Calculated properties

amorphous gallium-zinc oxide (2:1 Ga:Zn), Zn atom (neighbours O at 1.95, 1.95, 1.99 and 2.03 Å; nearest metal Ga at 2.93 Å; 2.83 Å from the defect) at interstitial H (charge 0; as H on metal; nearest metals Zn at 1.8 Å, Zn at 1.9 Å, Zn at 2.8 Å, Zn at 3.1 Å and Ga at 3.3 Å); LAK on r2SCAN geometries (remark: a learned potential made the glass; the isotropic part lacks core polarization; this form is never the stable one in HSE06); isotropic value of the ⁶⁷Zn hyperfine A tensor: -3.8 MHz; smallest-magnitude principal value of the ⁶⁷Zn hyperfine tensor: -3.5 MHz; intermediate-magnitude principal value of the ⁶⁷Zn hyperfine tensor: -3.7 MHz; zinc-67 principal hyperfine parameter A of largest magnitude: -4.1 MHz
a-InGaZnO4 (cooling rate 3 K/ps), Zn atom (neighbours O at 1.91, 2.00 and 2.03 Å; nearest metal Zn at 2.90 Å; 2.0 Å from the defect) at an O vacancy (charge +1; the missing O was bonded to 2 Ga and 2 Zn; nearest metals Ga at 1.8 Å, Zn at 2.0 Å, Zn at 2.3 Å, Ga at 2.4 Å and Ga at 3.6 Å); HSE06 on r2SCAN geometries (remark: not checked against measurements; a learned potential made the glass; the isotropic part lacks core polarization; this form is never the stable one in HSE06); isotropic value of the ⁶⁷Zn hyperfine A tensor: 83.3 MHz; smallest-magnitude principal value of the ⁶⁷Zn hyperfine tensor: 74.4 MHz; intermediate-magnitude principal value of the ⁶⁷Zn hyperfine tensor: 78.7 MHz; zinc-67 principal hyperfine parameter A of largest magnitude: 96.9 MHz
amorphous In-Ga-Zn oxide (In:Ga:Zn = 5:1:6), Zn atom (neighbours O at 1.99, 1.99, 2.07, 2.14 and 2.31 Å; H at 1.80 Å; nearest metal Zn at 2.50 Å; 1.8 Å from the defect) at interstitial H (charge 0; as H on metal; nearest metals Zn at 1.8 Å, Zn at 1.8 Å, Zn at 1.8 Å, In at 2.9 Å and Zn at 3.3 Å); r2SCAN (remark: a learned potential made the glass; the structure isn't a minimum in HSE06; the isotropic part lacks core polarization; this form is never the stable one in HSE06); isotropic value of the ⁶⁷Zn hyperfine A tensor: -29.9 MHz; smallest-magnitude principal value of the ⁶⁷Zn hyperfine tensor: -22.1 MHz; intermediate-magnitude principal value of the ⁶⁷Zn hyperfine tensor: -27.3 MHz; zinc-67 principal hyperfine parameter A of largest magnitude: -40.2 MHz
amorphous phase of In-Ga-Zn-O with 2:1:3 cation stoichiometry, Zn atom (neighbours O at 1.91, 1.98, 2.02 and 2.09 Å; H at 1.83 Å; nearest metal Zn at 2.87 Å; 1.83 Å from the defect) at interstitial H (charge 0; as H on metal; nearest metals Zn at 1.8 Å, Zn at 1.9 Å, Zn at 2.6 Å, Ga at 2.6 Å and Zn at 3.0 Å); HSE06 on r2SCAN geometries (remark: a learned potential made the glass; the structure isn't a minimum in HSE06; the isotropic part lacks core polarization; this form is never the stable one in HSE06); isotropic value of the ⁶⁷Zn hyperfine A tensor: -22.2 MHz; smallest-magnitude principal value of the ⁶⁷Zn hyperfine tensor: -8.7 MHz; intermediate-magnitude principal value of the ⁶⁷Zn hyperfine tensor: -26.2 MHz; zinc-67 principal hyperfine parameter A of largest magnitude: -31.8 MHz
amorphous gallium-zinc oxide (1:5 Ga:Zn), Zn atom (neighbours O at 1.90, 1.95 and 2.00 Å; nearest metal Zn at 2.85 Å; 2.21 Å from the defect) at an O vacancy (charge +1; the missing O was bonded to 2 Ga and 1 Zn; nearest metals Ga at 1.6 Å, Ga at 1.9 Å, Zn at 2.2 Å, Zn at 3.0 Å and Zn at 3.4 Å); HSE06 on r2SCAN geometries (remark: not checked against measurements; a learned potential made the glass; the structure isn't a minimum in HSE06; the isotropic part lacks core polarization; this form is never the stable one in HSE06); isotropic value of the ⁶⁷Zn hyperfine A tensor: -2.7 MHz; smallest-magnitude principal value of the ⁶⁷Zn hyperfine tensor: 1.0 MHz; intermediate-magnitude principal value of the ⁶⁷Zn hyperfine tensor: -4.3 MHz; zinc-67 principal hyperfine parameter A of largest magnitude: -4.8 MHz
amorphous phase of In-Ga-Zn-O with 4:2:3 cation stoichiometry, Zn atom (neighbours O at 1.87, 1.93, 2.01 and 2.03 Å; nearest metal Zn at 2.97 Å; 4.43 Å from the defect) at an O vacancy (charge +1; the missing O was bonded to 1 In, 1 Ga and 1 Zn; nearest metals Ga at 1.7 Å, In at 2.3 Å, Zn at 2.4 Å, In at 2.9 Å and Zn at 3.2 Å); HSE06 on r2SCAN geometries (remark: not checked against measurements; a learned potential made the glass; it may ionize in a larger cell; the isotropic part lacks core polarization; this form is never the stable one in HSE06); isotropic value of the ⁶⁷Zn hyperfine A tensor: 11.2 MHz; smallest-magnitude principal value of the ⁶⁷Zn hyperfine tensor: 10.5 MHz; intermediate-magnitude principal value of the ⁶⁷Zn hyperfine tensor: 10.6 MHz; zinc-67 principal hyperfine parameter A of largest magnitude: 12.4 MHz
amorphous gallium-zinc oxide (1:2 Ga:Zn), Zn atom (neighbours O at 1.91, 1.93, 2.05 and 2.08 Å; nearest metal Zn at 2.92 Å; 4.96 Å from the defect) at an O vacancy holding one H (charge 0; as H on metal; the missing O was bonded to 2 Ga and 2 Zn; nearest metals Ga at 1.8 Å, Zn at 2.6 Å, Zn at 2.8 Å, Zn at 3.3 Å and Ga at 3.4 Å); r2SCAN (remark: not checked against measurements; a learned potential made the glass; the isotropic part lacks core polarization; this form is never the stable one in HSE06); isotropic value of the ⁶⁷Zn hyperfine A tensor: -8.7 MHz; smallest-magnitude principal value of the ⁶⁷Zn hyperfine tensor: -8.2 MHz; intermediate-magnitude principal value of the ⁶⁷Zn hyperfine tensor: -8.7 MHz; zinc-67 principal hyperfine parameter A of largest magnitude: -9.2 MHz
amorphous In-Ga-Zn oxide (In:Ga:Zn = 1:1:4), Zn atom (neighbours O at 1.99, 2.01, 2.11, 2.12 and 2.30 Å; nearest metal Zn at 3.00 Å; 3.66 Å from the defect) at interstitial H (charge 0; as H on metal; nearest metals Zn at 1.7 Å, Zn at 1.8 Å, Ga at 3.1 Å, Ga at 3.2 Å and Zn at 3.7 Å); HSE06 on r2SCAN geometries (remark: a learned potential made the glass; the structure isn't a minimum in HSE06; the isotropic part lacks core polarization; this form is never the stable one in HSE06); isotropic value of the ⁶⁷Zn hyperfine A tensor: -5.4 MHz; smallest-magnitude principal value of the ⁶⁷Zn hyperfine tensor: -4.5 MHz; intermediate-magnitude principal value of the ⁶⁷Zn hyperfine tensor: -5.6 MHz; zinc-67 principal hyperfine parameter A of largest magnitude: -6.2 MHz